DFT results

amorphous InGaO_x (In/Ga = 3/1), O atom (bonded to 1 In and 2 Ga; 3.42 Å from the defect) at interstitial H (charge +1; as a hydroxyl; nearest metals In at 2.7 Å, In at 2.8 Å, In at 2.8 Å, Ga at 3.0 Å and In at 3.2 Å) by r²SCAN (remark: such values missed their lab check; a learned potential made the glass; includes a lasting rearrangement of the glass) → electric quadrupole coupling constant C_Q of the O-17 nucleus 4.68 MHz, η_Q 0.38
amorphous Ga-Zn oxide (Ga:Zn = 5:1), O atom (bonded to 2 Ga and 1 Zn; 3.04 Å from the defect) at an O vacancy holding two H (charge +2; as one H on metal and a hydroxyl; the missing O was bonded to 3 Ga; nearest metals Ga at 1.8 Å, Ga at 1.9 Å, Ga at 2.2 Å, Ga at 3.4 Å and Ga at 3.7 Å) by r²SCAN (remark: such values missed their lab check; a learned potential made the glass) → electric quadrupole coupling constant C_Q of the O-17 nucleus 4.46 MHz, η_Q 0.45
amorphous oxide with a metal composition of In:Ga:Zn = 4:1:1, O atom (bonded to 1 In and 2 Ga; 2.62 Å from the defect) at an O vacancy holding one H (charge -1; as H on metal; the missing O was bonded to 4 In; nearest metals Ga at 1.7 Å, In at 1.7 Å, In at 1.8 Å, In at 3.2 Å and Zn at 3.6 Å) by r²SCAN (remark: such values missed their lab check; a learned potential made the glass; it may ionize in a larger cell; metals trap two of the electrons, and in HSE06 such forms are almost never as stable as charge +1) → electric quadrupole coupling constant C_Q of the O-17 nucleus 5.35 MHz, η_Q 0.51
amorphous oxide with a metal composition of In:Ga:Zn = 1:3:2, O atom (bonded to 2 Ga and 1 Zn; 3.65 Å from the defect) at interstitial H (charge -1; as H on metal; nearest metals Zn at 1.6 Å, Ga at 1.8 Å, Zn at 2.8 Å, Zn at 2.9 Å and Ga at 2.9 Å) by HSE06 on r2SCAN geometries (remark: such values missed their lab check; a learned potential made the glass; usually not the lowest form at this charge) → electric quadrupole coupling constant C_Q of the O-17 nucleus 5.81 MHz
amorphous oxide with a metal composition of In:Ga:Zn = 2:1:1, O atom (bonded to 2 In and 1 Ga at 1.87 to 2.14 Å), sample 6, generated by quenching, no defect introduced by r2SCAN with semicore states (remark: such values missed their lab check; a learned potential made the glass) → electric quadrupole coupling constant C_Q of the O-17 nucleus 5.04 MHz
amorphous oxide with a metal composition of In:Ga:Zn = 3:1:1, O atom (bonded to 3 In; 2.94 Å from the defect) at interstitial H (charge +1; as a hydroxyl; nearest metals In at 2.6 Å, In at 2.6 Å, In at 3.0 Å, Ga at 3.2 Å and In at 3.8 Å) by HSE06 on r2SCAN geometries (remark: such values missed their lab check; a learned potential made the glass) → electric quadrupole coupling constant C_Q of the O-17 nucleus 5.16 MHz
amorphous oxide with a metal composition of In:Ga:Zn = 5:1:6, O atom (bonded to 1 In and 3 Zn; 2.86 Å from the defect) at interstitial H (charge -1; as a hydroxyl; nearest metals Zn at 2.3 Å, Zn at 2.3 Å, Zn at 2.5 Å, In at 2.6 Å and Ga at 2.7 Å) by r²SCAN (remark: such values missed their lab check; a learned potential made the glass; it may ionize in a larger cell; metals trap two of the electrons, and in HSE06 such forms are almost never as stable as charge +1; includes a lasting rearrangement of the glass) → electric quadrupole coupling constant C_Q of the O-17 nucleus -2.89 MHz, η_Q 0.10
amorphous InGaZnO4 with a low mass density of 5.53 g cm⁻³, O atom (bonded to 1 In, 1 Ga and 1 Zn at 1.82 to 2.26 Å), sample 2, generated by quenching, no defect introduced by r²SCAN (remark: such values missed their lab check; a learned potential made the glass) → electric quadrupole coupling constant C_Q of the O-17 nucleus 4.76 MHz, η_Q 0.36
amorphous In-Ga-Zn oxide (In:Ga:Zn = 2:2:1), O atom (bonded to 1 In and 2 Ga; 3.50 Å from the defect) at interstitial H (charge -1; as H on metal; nearest metals Ga at 1.7 Å, Zn at 1.7 Å, In at 3.0 Å, Ga at 3.0 Å and In at 3.2 Å) by HSE06 on r2SCAN geometries (remark: such values missed their lab check; a learned potential made the glass; usually not the lowest form at this charge; includes a lasting rearrangement of the glass; the sign means little, as η is near 1) → electric quadrupole coupling constant C_Q of the O-17 nucleus 4.32 MHz
amorphous InGaO_x (In/Ga = 1/1), O atom (bonded to 2 In and 1 Ga at 1.83 to 2.12 Å) (the lower in coupling of 2 such), sample 4, generated by quenching, no defect introduced by r²SCAN (remark: such values missed their lab check; a learned potential made the glass) → electric quadrupole coupling constant C_Q of the O-17 nucleus 3.27 MHz, η_Q 0.06
amorphous InGaO_x (In/Ga = 1/2), O atom (neighbours Ga at 1.83 Å (which has 4 O), Ga at 1.89 Å (4 O), Ga at 1.97 Å (5 O); 2.29 Å from the defect) at an O vacancy holding one H (charge +1; as H on metal; the missing O was bonded to 4 Ga; nearest metals Ga at 1.8 Å, Ga at 2.0 Å, Ga at 2.2 Å, Ga at 2.2 Å and Ga at 3.3 Å) by r²SCAN (remark: such values missed their lab check; a learned potential made the glass) → electric quadrupole coupling constant C_Q of the O-17 nucleus 5.45 MHz, η_Q 0.23
amorphous GaZnO_x (Ga/Zn = 1/5), O atom (bonded to 2 Ga and 1 Zn; 3.21 Å from the defect) at an O vacancy holding one H (charge -1; as H on metal; the missing O was bonded to 2 Ga and 1 Zn; nearest metals Ga at 1.7 Å, Zn at 1.8 Å, Ga at 2.5 Å, Zn at 3.1 Å and Zn at 3.3 Å) by LAK on r2SCAN geometries (remark: such values missed their lab check; a learned potential made the glass; metals trap two of the electrons, and in HSE06 such forms are almost never as stable as charge +1) → electric quadrupole coupling constant C_Q of the O-17 nucleus 5.04 MHz
amorphous oxide with a metal composition of In:Ga:Zn = 1:4:1, O atom (bonded to 3 Ga; 3.87 Å from the defect) at interstitial H (charge -1; as H on metal; nearest metals Ga at 1.6 Å, Ga at 1.7 Å, Ga at 2.9 Å, Ga at 3.1 Å and Ga at 3.2 Å) by LAK on r2SCAN geometries (remark: such values missed their lab check; a learned potential made the glass; usually not the lowest form at this charge) → electric quadrupole coupling constant C_Q of the O-17 nucleus 4.09 MHz
amorphous InZnO_x (In/Zn = 1/2), O atom (bonded to 1 In and 3 Zn; 2.93 Å from the defect) at an O vacancy (charge +2; the missing O was bonded to 1 In and 3 Zn; nearest metals In at 2.3 Å, Zn at 2.4 Å, Zn at 2.5 Å, Zn at 2.7 Å and Zn at 3.3 Å) by LAK on r2SCAN geometries (remark: such values missed their lab check; a learned potential made the glass) → electric quadrupole coupling constant C_Q of the O-17 nucleus -1.80 MHz
amorphous oxide with a metal composition of In:Ga:Zn = 3:2:1, O atom (bonded to 1 In, 2 Ga and 1 Zn; 3.78 Å from the defect) at interstitial H (charge -1; as H on metal; nearest metals In at 1.9 Å, In at 1.9 Å, Zn at 2.7 Å, In at 3.2 Å and In at 3.3 Å) by LAK on r2SCAN geometries (remark: such values missed their lab check; a learned potential made the glass; usually not the lowest form at this charge; the sign means little, as η is near 1) → electric quadrupole coupling constant C_Q of the O-17 nucleus -2.45 MHz
amorphous Ga2O3, O atom (bonded to 3 Ga; 3.62 Å from the defect) (the higher in coupling of 2 such) at interstitial H (charge -1; as a hydroxyl; nearest metals Ga at 2.4 Å, Ga at 2.7 Å, Ga at 2.8 Å, Ga at 2.9 Å and Ga at 3.1 Å) by HSE06 on r2SCAN geometries (remark: such values missed their lab check; a learned potential made the glass; metals trap two of the electrons, and in HSE06 such forms are almost never as stable as charge +1) → electric quadrupole coupling constant C_Q of the O-17 nucleus 6.29 MHz
amorphous In-Ga-Zn oxide (In:Ga:Zn = 1:1:2), O atom (bonded to 2 Ga and 1 Zn; to 1 In, 2 Ga and 1 Zn without the defect; 3.93 Å from the defect) at interstitial H (charge +1; as a hydroxyl; nearest metals Ga at 2.3 Å, Zn at 2.4 Å, Ga at 2.7 Å, Zn at 2.9 Å and Ga at 3.6 Å) by LAK on r2SCAN geometries (remark: such values missed their lab check; a learned potential made the glass; the sign means little, as η is near 1) → electric quadrupole coupling constant C_Q of the O-17 nucleus -4.03 MHz
amorphous oxide with a metal composition of In:Ga:Zn = 3:1:2, O atom (bonded to 3 In and 1 Zn; 3.74 Å from the defect) at an O vacancy holding one H (charge -1; as H on metal; the missing O was bonded to 4 In; nearest metals In at 1.9 Å, In at 2.0 Å, In at 2.3 Å, In at 2.3 Å and Ga at 3.5 Å) by LAK on r2SCAN geometries (remark: such values missed their lab check; a learned potential made the glass; metals trap two of the electrons, and in HSE06 such forms are almost never as stable as charge +1) → electric quadrupole coupling constant C_Q of the O-17 nucleus -1.39 MHz
amorphous GaZnO_x (Ga/Zn = 1/1), O atom (bonded to 2 Ga and 2 Zn at 1.90 to 2.35 Å), sample 1, generated by quenching, no defect introduced by LAK on r2SCAN geometries (remark: such values missed their lab check; a learned potential made the glass) → electric quadrupole coupling constant C_Q of the O-17 nucleus -3.70 MHz
amorphous oxide with a metal composition of In:Ga:Zn = 4:2:3, O atom (bonded to 1 In and 2 Ga; 3.49 Å from the defect) at an O vacancy holding two H (charge +2; as one H on metal and a hydroxyl; the missing O was bonded to 2 In and 2 Ga; nearest metals Ga at 1.8 Å, Ga at 2.2 Å, In at 2.4 Å, In at 2.5 Å and Zn at 3.5 Å) by HSE06 on r2SCAN geometries (remark: such values missed their lab check; a learned potential made the glass) → electric quadrupole coupling constant C_Q of the O-17 nucleus 5.90 MHz
amorphous oxide with a metal composition of In:Ga:Zn = 5:1:3, O atom (bonded to 3 In and 1 Ga; to 2 In, 1 Ga and 1 Zn without the defect; 2.91 Å from the defect) at interstitial H (charge -1; as a hydroxyl; nearest metals Zn at 2.4 Å, In at 2.6 Å, Zn at 2.6 Å, In at 2.7 Å and Zn at 2.9 Å) by r²SCAN (remark: such values missed their lab check; a learned potential made the glass; it may ionize in a larger cell; metals trap two of the electrons, and in HSE06 such forms are almost never as stable as charge +1; includes a lasting rearrangement of the glass) → electric quadrupole coupling constant C_Q of the O-17 nucleus 3.24 MHz, η_Q 0.50
amorphous oxide with a metal composition of In:Ga:Zn = 1:2:1, O atom (bonded to 3 In and 1 Zn; 3.37 Å from the defect) at an O vacancy (charge +2; the missing O was bonded to 2 In and 1 Ga; nearest metals In at 2.4 Å, Ga at 2.6 Å, Ga at 2.8 Å, In at 3.0 Å and Ga at 3.2 Å) by r²SCAN (remark: such values missed their lab check; a learned potential made the glass) → electric quadrupole coupling constant C_Q of the O-17 nucleus -3.70 MHz, η_Q 0.22
amorphous InZnO_x (In/Zn = 1/3), O atom (bonded to 1 In and 3 Zn; 3.74 Å from the defect) at interstitial H (charge -1; as H on metal; nearest metals Zn at 1.6 Å, Zn at 1.7 Å, Zn at 2.6 Å, Zn at 2.6 Å and Zn at 2.8 Å) by r²SCAN (remark: such values missed their lab check; a learned potential made the glass; usually not the lowest form at this charge; includes a lasting rearrangement of the glass) → electric quadrupole coupling constant C_Q of the O-17 nucleus -4.08 MHz, η_Q 0.24
amorphous oxide with a metal composition of In:Ga:Zn = 2:1:2, O atom (bonded to 1 In and 3 Zn; 3.07 Å from the defect) at an O vacancy holding one H (charge -1; as H on metal; the missing O was bonded to 1 In, 1 Ga and 2 Zn; nearest metals Ga at 1.5 Å, In at 1.9 Å, Zn at 2.2 Å, In at 3.0 Å and In at 3.6 Å) by LAK on r2SCAN geometries (remark: such values missed their lab check; a learned potential made the glass; metals trap two of the electrons, and in HSE06 such forms are almost never as stable as charge +1) → electric quadrupole coupling constant C_Q of the O-17 nucleus -1.41 MHz
amorphous oxide with a metal composition of In:Ga:Zn = 1:1:4, O atom (bonded to 3 Zn; to 1 In and 3 Zn without the defect; 3.46 Å from the defect) at interstitial H (charge +1; as a hydroxyl; nearest metals Zn at 2.3 Å, Zn at 2.4 Å, Zn at 2.4 Å, In at 2.5 Å and Zn at 2.6 Å) by r²SCAN (remark: such values missed their lab check; a learned potential made the glass; includes a lasting rearrangement of the glass) → electric quadrupole coupling constant C_Q of the O-17 nucleus 3.17 MHz, η_Q 0.26
amorphous InZnO_x (In/Zn = 2/1), O atom (bonded to 3 In; 3.70 Å from the defect) at an O vacancy (charge +2; the missing O was bonded to 3 In; nearest metals In at 2.1 Å, In at 2.6 Å, In at 3.4 Å, In at 3.5 Å and In at 3.5 Å) by LAK on r2SCAN geometries (remark: such values missed their lab check; a learned potential made the glass; the sign means little, as η is near 1) → electric quadrupole coupling constant C_Q of the O-17 nucleus -4.67 MHz